Simulation summary

When tetragonal (P4mm) BaTiO3(001) sandwiched between VO2-terminated SrVO3(001) electrodes under short-circuit conditions (17 cation planes thick, ending in BaO, cubic perovskite SrVO3 strained to fit the film, abrupt single-domain model) is calculated with r2SCAN+rVV10 (remark: not checked against measurements), the εzz at the film center (relative to bulk at the same in-plane lattice) is -0.7 % and the average out-of-plane polar cation–anion displacement in the bulk is 0.14 Å.